crystal, symmetry, case, method, remark, result
MgSbSe3, R-3, -, SCAN+rVV10, -, median energy of optical excitations 4.258 eV
B2 cobalt monosilicide, -, "substitutional W impurity at the Co site (WCo), sublattice concentration 1/16", AM05, doubtful: it includes the strain energy of another functional's geometry, substitution energy E_sub 1.38 eV
TiTaMo4, Cmmm, "(010) surface, 9.5 Å film", r2SCAN, -, average nearest-neighbor distance 2.659 angstrom; separation of the film's two opposite outermost atomic planes 7.682 angstrom; shortest interatomic distance 2.647 angstrom
ordered Ge0.4Si0.6, Cm, "neutral missing Ge atom (VGe) (site 4 of 4), 30-site supercell", AM05, -, calculated energy of the lowest unoccupied state relative to the highest occupied state 0.000 eV
Mo1 Ni1 Ru2, P4/mmm, "substitutional Co impurity at the Ru site (CoRu), sublattice concentration 1/16", r2SCAN+rVV10, -, density of electronic states g(E) within roughly 0.4 eV on either side of the Fermi level 0.714 states/eV per atom; spin polarisation of the electronic states near the Fermi level 3.46 %; total spin magnetic moment of the cell 2.116 μB; highest spin magnetic moment among all atomic sites 1.699 μB
Br5 Cs2 I1 Th1, I4mm, -, PBEsol, -, formation energy from the elements -1.91 eV per atom
Cl6 Li1 Rb1 Sn1, P312, "(11-20) face, d_slab = 13.0 Å", HSE12, -, calculated direct band gap 3.336 eV
gamma-molybdenum monocarbide, P-6m2, "substitutional P impurity at the C site (PC), sublattice concentration 1/18", r2SCAN, -, lattice parameter a 2.932 angstrom; unit cell dimension c 2.840 angstrom; average of the 6 shortest interatomic distances from the doping site 2.306 angstrom; per-atom volume change ΔV/V0 2.317 %
Al1 B3 Ir6 Y2, P-6m2, -, PBEsol, -, "density of electronic states g(E) within roughly 0.4 eV on either side of the Fermi level 0.393 states/eV per atom; highest Γ-point phonon frequency of the simulation cell 674.6 1/cm; E_mix (ref. YIr3B2 and YIr3Al2, both P6/mmm) 56.13 meV per atom"
Fe2 Ga1 O9 Sr3, P-3m1, "neutral missing Sr atom (VSr) (site 1 of 2), 45-atom simulation cell, with respect to the elemental phases", PBEsol, -, defect formation energy 8.17 eV
Ge2Si2C, Cm, -, mBEEF, -, density of electronic states g(E) within roughly 0.4 eV on either side of the Fermi level 0.028 states/eV per atom
ordered GaP0.75Sb0.25, R3m, "neutral Ga antisite on the P site (GaP) (site 2 of 3), 32-site supercell", r2SCAN, doubtful, total spin magnetic moment of the cell 0.259 μB; highest spin magnetic moment among all atomic sites 0.059 μB
Ba2 Ni1 O6 Os1, Fm-3m, "substitutional N impurity at the O site (NO), sublattice concentration 1/24", LDA, -, density of electronic states g(E) within roughly 0.4 eV on either side of the Fermi level 0.608 states/eV per atom; spin polarisation of the electronic states near the Fermi level 1.50 %; total spin magnetic moment of the cell 11.75 μB; highest spin magnetic moment among all atomic sites 1.465 μB
Au1 Ba1 Mg1, P4/nmm, "(101) face, d_slab = 4.0 Å", PBEsol, doubtful, density of electronic states g(E) within roughly 0.2 eV on either side of the Fermi level 0.701 states/eV per atom
Cd2 Se4 Sn1, I-4, -, HSE06, -, formation energy from the elements -0.59 eV per atom
Ca1 F6 Mn1, C2/m, "(010) face, d_slab = 5.7 Å", PBEsol, -, electron affinity χ 5.59 eV